DFT results

| compound | case | functional | remark | result |
|---|---|---|---|---|
| α-quartz SiO2(0001) with 9.7 F per nm² | etch step (*O)2SiF2 + ClF3(g) → (*O)SiF3 + *OClF2 (ClF3 breaking the Si-O back bond), 1.44 nm² supercell | RPBE//r²SCAN+rVV10 | not checked against measurements; other bonds change too | reaction energy referenced to the separated reactants 1.51 eV |
| Rh(PF3)3(ads) → Rh(PF3)2(ads) + PF3(ads) on Rh(111) | - | rev-vdW-DF2 | this method puts whole depositions too far uphill; a bond is so stretched that an adsorbate may be little more than its pieces | reaction energy for separately adsorbed reactants and products -0.18 eV |
| non-crystalline In–Ga–Zn oxide with [In]:[Ga]:[Zn] = 2:1:2 | Zn atom (bonded to 5 O; to 4 O without the defect; 3.84 Å from the defect) at interstitial H (charge +1; as a hydroxyl; nearest metals In at 2.5 Å, Ga at 2.7 Å, In at 2.7 Å, In at 2.9 Å and Ga at 2.9 Å) | r²SCAN | such values missed their lab check; a learned potential made the glass | ⁶⁷Zn C_Q 16.3 MHz; asymmetry parameter η of the electric field gradient tensor 0.50 |
| P on S's site in free-standing monolayer MoSSe (Janus 2H) | - | rev-vdW-DF2 | - | lowest-energy charge state for a mid-gap Fermi level -1 e |
| the gas-phase dissociative ionization e⁻ + SiH2BrI → SiH2Br⁺ + I + 2 e⁻ | - | r²SCAN-D4//ωB97X-D3(BJ) | not checked against measurements | thermochemical threshold at 0 K 10.97 eV |
| gaseous WO2(OH)(OtBu) | name: (tert-butoxo)(hydroxo)dioxotungsten | r²SCAN-D4//ωB97X-D3(BJ) | not checked against measurements | IE_v 10.09 eV; ionization energy (adiabatic) 9.61 eV; adiabatic electron affinity Eea 0.82 eV; VDE of the anion 2.16 eV |
| the reaction Ir(acac)(CO)* → Ir(CO)* + acac* on Si-terminated IrSi(011) (axes b < a < c) | acac: acetylacetonate | r²SCAN+rVV10//rev-vdW-DF2 | the same calculation in rev-vdW-DF2 missed its lab check; the barrier may be far too high, as the path may not begin at the reactant's lowest pose | forward activation barrier from the adsorbed reactant 1.88 eV |
| the gas-phase reaction Zr(MeCp)(OEt)3 → Zr(MeCp)(OEt)2 + OEt | - | PBE0-D3(BJ) | - | d(Zr-O) to the leaving ligand in the reactant 1.939 Å; Σ(Wiberg-Mayer bond orders) to the leaving ligand 0.96; relaxed bond stiffness (inverse compliance) of the bond being cleaved 317 N/m; QTAIM charge of the leaving ligand in the reactant -0.66 e; electronic bond dissociation energy without fragment relaxation 478 kJ mol⁻¹ |